Simulation summary

* C<sub>4</sub>H<sub>20</sub>Cl<sub>6</sub>Ir<sub>2</sub>O<sub>6</sub> (P-1, No. 2), -0.8% (001) biaxial strain: r2SCAN+D3(BJ)-ATM volume per atom 11.0 Å³/atom
* CoPt<sub>2</sub>PdSi<sub>4</sub> (Pm, No. 6): r²SCAN ⟨d⟩ from the Co site to its 10 NNs 2.552 Å
* Ag2SiS3 (P21/c): GGA-PBEsol hole eff. mass (directional harmonic avg.) 1.620 m0
* Pb<sub>3</sub>SnTi<sub>2</sub>O<sub>9</sub> (P4/mmm, No. 123), 1.5 GPa: TPSS calculated E<sub>g</sub>^dir 1.786 eV
* PbHgZnSe3 (P3m1): DFT-LDA (remark: doubtful: it includes the strain energy of another functional's geometry) E<sub>form</sub> -0.29 eV per atom
* ordered HgS<sub>0.25</sub>Se<sub>0.75</sub> (Pmm2, No. 25): GGA-PBEsol lowest optical-branch frequency at the BZ center (negative for an imaginary mode) 18.37 cm-1
* MgRuCo<sub>2</sub>C (P4/mmm, No. 123), +1.5% (001) biaxial strain: GGA-PBEsol strain-induced change in total energy 6.571 meV atom⁻¹, half-trace of the in-plane stress tensor (compression negative) 6.332 GPa
* CdZn4S2Se3 (R3m), -2.4% biaxial strain in the (0001) plane: r²SCAN effective mass of electrons 0.15 m0
* COTe (R3m, No. 160), 1 GPa: optB88-vdW hole eff. mass (directional harmonic avg.) 1.252 m0
* Ti<sub>4</sub>IrNi<sub>3</sub> (R-3m, No. 166), -1.6% (0001) biaxial strain: PET-OMat-S (machine-learned potential) strain-induced change in total energy 5.499 meV atom⁻¹, half-trace of the in-plane stress tensor (compression negative) -3.987 GPa
* NbRu<sub>4</sub>Ge<sub>3</sub> (I4/mmm, No. 139): GGA-PBEsol volume per atom 14.0 Å³/atom
* GaAlBe2Si2As6 (P1): HSE mass density 4.276 g/cm³, mean nearest-neighbour distance 2.298 Å, cell parameter a 6.636 Å, lattice parameter b 6.638 Å, c lattice constant 7.379 Å, ⟨d⟩ from the As site to its 4 NNs 2.358 Å